| formula | system | theory | remark | result |
|---|---|---|---|---|
| film of As(0001) on Mg$_4$Nb$_2$O$_9$(0001) | - | r2SCAN+rVV10 | - | shortest distance across 2.82 Å; interface dipole 0.49 eV |
| SrO(100)/La$_2$SiO$_5$(100) heterojunction | - | r2SCAN+rVV10 with HSE06 band edges | - | valence offset (film less substrate) 1.20 eV; conduction offset (film less substrate) -0.27 eV |
| a-Al$_{0.7}$Ga$_{0.3}$O$_{1.29}$N$_{0.14}$/4H-SiC insulator-semiconductor interface | - | r2SCAN with hybrid band edges | a learned potential made the glass; this method failed a lab check: barrier for electrons | electron barrier 0.062 eV |
| amorphous SiO2/largely crystalline HfO2 with an oxide layer of 75% Sr and 25% Ca | - | DFT (r2SCAN) | a learned potential made the glass | threshold shift -1.085 V; added thickness 2.393 Å; energy per cation from its crystalline oxide -1.032 eV |
| Cu$_2$CdSnTe$_4$(001)/As$_2$Te$_3$(201) heterojunction | - | r2SCAN+rVV10 with HSE06 band edges | - | valence offset (film less substrate) 0.43 eV; conduction offset (film less substrate) 0.27 eV |
| film of bcc W(110) on Y$_2$Si$_2$O$_7$(010) | - | r2SCAN+rVV10 | this method failed a lab check: work of separation | work of separation 1.10 J/m² |
| Ga(010) on BN(0001) (layered boron nitride structure) | - | r2SCAN+rVV10 | - | spacing 3.72 Å |
| crystalline W$_3$Ca gate on a-Al$_2$O$_3$, with 4.5 interfacial O atoms per nm² | - | DFT (r2SCAN) | a learned potential made the glass; this method failed its lab check | effective work function 3.250 eV |
| substitutional Si on the Ge site at the GaAs/Ge(110) interface | impurity sheet density 1.46×10¹⁴ cm⁻² | DFT (r2SCAN) | - | segregation energy (from the interior of Ge) -0.04 eV; shift of the band offsets (GaAs less Ge) -0.02 eV |
| GaAs(110)/tetragonal GeO$_2$(110) heterojunction | - | r2SCAN+rVV10 with HSE06 band edges | - | valence offset (film less substrate) 2.60 eV; conduction offset (film less substrate) 0.16 eV |
| film of Au on AlP(001) | - | r2SCAN with HSE06 band edges | this method failed a lab check: a barrier's change between two contacts on one III–V crystal; this method failed a lab check: a barrier's change between two nitrides or other such compounds on Si or Ge | electron barrier 0.98 eV; hole barrier 1.27 eV |
| interface of KNbO$_3$ with CaTiO$_3$, (001) orientation, at the in-plane lattice constant of SrTiO$_3$ | - | a dielectric-dependent hybrid+SOC | - | hole barrier from the first layer into the second 0.042 eV; calculated first layer's gap 2.983 eV; calculated second layer's gap 3.834 eV |
| film of cubic La$_2$O$_3$(110) on Bi$_2$Al$_4$O$_9$(100) | - | r2SCAN+rVV10 | - | work of separation 1.06 J/m²; shortest distance across 2.17 Å; interface dipole -0.57 eV |
| Nb$_2$B$_3$(010) on a SrTiO$_3$(110) substrate | - | r2SCAN+rVV10 with HSE06 band edges | this method failed a lab check: a barrier's change between two metals on one substrate | electron barrier 0.14 eV; hole barrier 3.20 eV |
| Ti-terminated 211 MAX-type Ti$_2$SC(0001) with an AgMg(110) overlayer | - | r2SCAN+rVV10 | - | work of separation 2.94 J/m²; work of adhesion (at most twice the metal's surface energy) 2.18 J/m²; contact angle 0 degrees; spacing 2.51 Å |
| Ti-terminated 211 MAX-type Ti$_2$AlC(0001) with a La(111) overlayer | - | r2SCAN+rVV10 | - | work of separation 2.82 J/m²; work of adhesion (at most twice the metal's surface energy) 1.70 J/m²; contact angle 0 degrees; spacing 2.92 Å |